Formula	Symmetry	System	Functional	Remark	Result
HfO2 in the tetragonal P42/nmc phase with 37.5% tin substitution on the cation sublattice	-	fully relaxed Hf20Sn12O64 supercell, one special quasi-random structure	HSE	not checked against measurements; the tetragonal cell is distorted, and is tetragonal only on average	computed energy band gap (counting any defect levels) 4.69 eV
third transition state in the aqueous cleavage of the Si-H bond of Si(OSiH3)2(SiH3)-H (a cluster model of silicon's native oxide) by HF2⁻	-	3 further explicit waters, etchant at 1 mol/L, associative path; at this point: Si-H breaks and H transfer	B3LYP-D4/C-PCM	-	Si-H bond distance (bond to the leaving group) 2.068 Å; imaginary frequency (absolute value) 313 cm-1
hexagonal Lu5Si3	P63/mcm	after r2SCAN structural relaxation	LAK + Boltzmann transport with a constant mean free path	not checked against measurements	orbital magnetoresistance with the field perpendicular to the current (three-axis average, field × mean free path = 100 T nm) 2.0 %; orbital magnetoresistance with the field perpendicular to the current (three-axis average, field × mean free path = 1000 T nm) 42 %; longitudinal orbital MR (three-axis average, field × mean free path = 100 T nm) 0.71 %; longitudinal orbital MR (three-axis average, field × mean free path = 1000 T nm) 13 %
clean RuAl(110)	-	surface Al atom (bonded to 6 Ru and 4 Al, and to Ta of the adsorbate; level with the adsorbate-free surface's top heavy atom; one of 2 alike) beside reacted TaCl5 (split into Cl4Ta (on Al and Ru) and Cl (on Al and Ru)), coverage = 1.00/nm2	r²SCAN on r²SCAN+rVV10 geometries	other products may be lower	Q_Bader of Al (ground state) 1.82 e; Al Bader charge (core-hole state, incl. hole charge) 0.36 e
the reaction TiCpCl* → TiCl* + (Cp)* on Si-terminated C54-TiSi2(111) precovered with 8.8 Si per nm²	-	1.36 nm² cell	r²SCAN+rVV10//rev-vdW-DF2	the same calculation in rev-vdW-DF2 missed its lab check on clean surfaces' barriers; the saddle is mainly another motion than the bond's breaking	barrier height from the adsorbed reactant to the transition state 1.35 eV; reverse activation barrier from the separately adsorbed products 0.65 eV
unsupported 6-cation-layer HfO2 (001) slab cleaved from the monoclinic P21/c phase	-	HCl coverage of 1 per 26 Å² on each side	LDA on r²SCAN+rVV10 geometries	not checked against measurements; sensitive to the arrangement of H	absolute electrostatic potential energy difference between the vacuum regions on either side of the slab 0.00 eV
a-InGaZnO (In:Ga:Zn = 2:1:2)	-	O atom (bonded to 2 In and 1 Zn; 3.95 Å from the defect) at an O vacancy holding two H (charge +2; as one H on metal and a hydroxyl; the missing O was bonded to 1 In, 1 Ga and 2 Zn; nearest metals Zn at 1.8 Å, Zn at 2.0 Å, Ga at 2.2 Å, In at 2.9 Å and Zn at 3.3 Å)	HSE06 on r²SCAN geometries	such values missed their lab check; a learned potential made the glass	¹⁷O quadrupolar coupling constant C_Q 4.44 MHz
c-silicon	-	(Ge_Si + N_Si) complex, most stable geometry for each charge state	DD-r²SCAN	-	V_rel (q = 0) -17.2 Å^3; strain derivative of the formation energy in charge state 0 under tensile biaxial strain in the (001) plane 134 meV/%; strain sensitivity of the defect formation energy under [110] uniaxial tensile stress, signed minimum over orientations (q = 0) 5 meV/%; maximum ∂E_form/∂ε over orientations, uniaxial tension along [110] with lateral relaxation, charge state 0 121 meV/%
clean a-InGaZnO4 slab	-	surface O atom (bonded to Ga and In, and to Mg of the adsorbate; 0.1 Å below the adsorbate-free surface's top heavy atom) beside intact adsorbed MgCp2, coverage = 0.86/nm2	PBEsol ΔSCF on r²SCAN+rVV10 geometries	its lab check passed, but had no case like this; one small patch, and a learned potential made the glass; partly dissociated, with a bond stretched by over 18%; at best metastable, as a reacted form is lower	O 1s BE (vs. E_vac of the adsorbate-free surface, one-point calibration to experiment) 536.30 eV; O 1s chemical shift referenced to the substrate's own O 1s line 0.22 eV
AlN (wurtzite), Ca content 16.7% and Ge content 16.7% of cation sites	-	fully relaxed Al32Ca8Ge8N48 supercell, one special quasi-random structure	r²SCAN+rVV10	-	mean in-plane Born effective charge of Al (plane normal to c) 2.59 e; mean Born dynamical charge of Al along [0001] or [001] (c axis) 2.69 e; mean in-plane Born effective charge of Ca (plane normal to c) 2.17 e; mean Born dynamical charge of Ca along [0001] or [001] (c axis) 2.22 e; mean in-plane Born effective charge of Ge (plane normal to c) 3.05 e; mean Born dynamical charge of Ge along [0001] or [001] (c axis) 3.15 e
3C polytype of SiC (F-43m) with indium substituting for 3.7% of the silicon at a dopant density of 1.8×10²¹ cm⁻³	-	periodic neutral impurities, r2SCAN lattice of the undoped host, spin-orbit coupling neglected	LAK on r²SCAN geometries	not checked against measurements; its carriers are neither clearly free nor bound; the valence band edge is ill-defined	computed average energy above Ev of the dopant-induced gap band in the minority-spin channel 0.29 eV; computed lower edge of the spin-down (minority) in-gap impurity band relative to EV 0.03 eV; computed height of the minority-spin in-gap dopant band top above the VB edge 0.53 eV; occupancy of the minority-spin in-gap impurity band 52 %; In site-projected character of the minority-spin impurity band (IB) within the bandgap 16 %; contribution of the atoms neighboring In to the minority-spin in-gap impurity band 36 %
OH-terminated hexagonal La2O3(0001) at a coverage of 10.0 OH nm⁻²	-	reaction HfCl4 → HfCl3* + Cl*, surface cell area 1.20 nm², p = 10 Pa	transition-state theory on ωB97M-V//r²SCAN+rVV10	r2SCAN+rVV10 missed its lab check on sticking probabilities; other bonds change too; the slab has a lower form; the surface has many forms, and lower ones may exist	log10(k_−1/s⁻¹) for the reverse step at 250 °C 2.7
cubic cobalt disilicide	Fm-3m	isolated 3.1 nm thick (100) slab, 23 atomic layers, Si-terminated on both sides, T = 300 K, transport along [001]	r²SCAN	not checked against measurements	Sharvin conductance per unit width with EF shifted by -0.2 eV 34.8 G₀/nm; Sharvin conductance per unit width with EF shifted by -0.1 eV 32.6 G₀/nm; Sharvin conductance per unit width with EF shifted by +0.1 eV 29.9 G₀/nm; Sharvin conductance per unit width with EF shifted by +0.2 eV 28.2 G₀/nm
HN(CH3)2* dissociation to CH3NHCH2* + H* at the (110) surface of tungsten	-	-	RPBE//rev-vdW-DF2	not checked against measurements	ΔE_rxn (species adsorbed separately) -0.53 eV
P21/c monoclinic phase of Hf0.5Zr0.5O2 with Ca dopants at 3.12% of cation sites and charge-neutralizing O vacancies at 1.56% of sites	-	lattice-matched to the polar phase's (111) plane under +1% biaxial strain, own minimum-energy orientation, cation disorder from a single Zr16Hf15CaO63 SQS	r²SCAN+rVV10	-	effective coordination of Ca atoms 5.8; d_mean(Ca), bond length 2.272 Å; effective coordination of Hf atoms 6.6; d_mean(Hf), bond length 2.118 Å; effective coordination of Zr atoms 6.6; d_mean(Zr), bond length 2.131 Å
gas-phase dissociation TiCl(OEt)⁺ → TiCl + OEt⁺ (rearranged)	-	-	ωB97M-V//ωB97X-D3(BJ)	not checked against measurements; unsure, as CCSD(T) disagrees	ΔE_diss(0 K) 3.95 eV
anatase polymorph of TiO2 with 1 Al and 1 V incorporated substitutionally at Ti sites for every 8 formula units	-	lowest-energy arrangement identified, zero stress, space group P-42m, ideal anatase cell setting with a ≤ b	DFT-LDA	the same calculation in r2SCAN+rVV10 missed its lab check; functionals disagree on whether it's polar	ω_soft (E ∥ a) 57 cm-1; polar soft-mode frequency ωSM along b 57 cm-1; ω_soft (E ∥ c) 221 cm-1; a-axis soft-mode contribution normalized to the a-axis ionic dielectric constant 0.26; ratio of the soft-mode dielectric strength to the ionic permittivity along b 0.26; Δε_soft/ε_ion along c 0.17
wurtzite Al0.67Sc0.33N(0001) film sandwiched between two Al(111) electrodes under short-circuit boundary conditions	-	8 cation planes thick, ordered alloy with zigzag chains of the rarer cation, fcc Al strained to fit the film, abrupt single-domain model, with 1 N added for each outermost cation at its top interface, polarized toward the top interface	PBEsol on r²SCAN+rVV10 geometries	not checked against measurements; an electrode reconstructed; a band edge is near the Fermi level in r2SCAN+rVV10, so carriers may spill into the film; an electrode reconstructed in the reference capacitor	change in electron barrier height at the top interface relative to the stoichiometric interface -0.98 eV
AlN(0001) with 75% of the surface Al atoms bearing NH2 and 25% bearing NH3	-	reaction N-H* + Ru(C6H6)(chd) → N-Ru(C6H6)(chd·H)* (Ru(C6H6)(chd) = (benzene)(1,3-cyclohexadiene)ruthenium), simulation cell cross-section 1.00 nm²	optB88-vdW//r²SCAN+rVV10	r2SCAN+rVV10 missed its lab check on barriers; a lower path may exist; the polar slab has an unscreened field	activation barrier from the adsorbed state 2.32 eV; ΔE‡ relative to the separated reactants 1.57 eV
HCOOH* dissociation to CHOH* + O* at the (110) surface of molybdenum	-	-	harmonic transition-state theory on optB88-vdW//rev-vdW-DF2	the same calculation in rev-vdW-DF2 missed its lab check on barriers	log10 of the forward rate coefficient in s⁻¹ at 200 °C 9.5; log10 of the forward rate coefficient in s⁻¹ at 300 °C 10.1; log10 of the forward rate coefficient in s⁻¹ at 400 °C 10.6; log₁₀(k_−1/s⁻¹), reverse step, per site with θ = 1 for each reacting adsorbate, T = 300 °C -0.4; common logarithm of the reaction probability per molecule striking the surface from the gas at 300 °C 0.0
gas-phase reaction Si(CF3)(NMe2)3 → Si(CF3)(NMe2)2 + NMe2	-	-	PBE0-D3(BJ)	-	Si-N bond length to the leaving ligand in the reactant 1.702 Å; Wiberg-Mayer bond order to the leaving group (total) 0.85; relaxed force constant of the breaking bond 456 N/m; q_Bader(LG), reactant (LG = leaving group) -0.77 e; vertical electronic dissociation energy (unrelaxed fragments) 411 kJ mol⁻¹
H substitutional at the S site of freestanding single-layer 1T-ZrS2	-	-	HSE	a shallow level, mostly set by the cell's size; depends on the cell's size; such values missed their lab check	(+1/0) level relative to the valence band maximum 1.81 eV; (+1/0) level's depth below the conduction band minimum 0.24 eV; vacuum-aligned ε(+1/0) -5.30 eV
O dangling bond with one Si back-bond near the SiO2/Si(001) interface (model 2)	-	3.4 Å into the amorphous SiO2 from interface 2, total charge 0, reaction: O-H → bare O + H in a nearby bond	r²SCAN	one path at one site in one model; an end point may not be fully relaxed; not checked against measurements	forward activation energy 3.52 eV; ETS − EFS 0.44 eV; energy difference between final and initial states, E_f − Ei 3.08 eV
gaseous AlMe3(CO)	-	name: carbonyltrimethylaluminium	ωB97M-V//ωB97X-D3(BJ)	-	energy change of the cation on relaxation from the neutral geometry -0.88 eV